Computed values

According to RPBE on r2SCAN geometries, the recoil ejection of H from the surface of Si(100)-(2×1), with one OH and one H on each dimer, and every OH on the same side of the row (primary knock-on atom H in the topmost position, 1 H–O bond to the slab, directed along the normal toward vacuum, 1.18 nm² cell, 0 K) (remark: the same calculation in r2SCAN missed its lab check on differences between elements' cohesive energies) has a frozen-geometry removal energy E_rem of neutral H of 4.21 eV.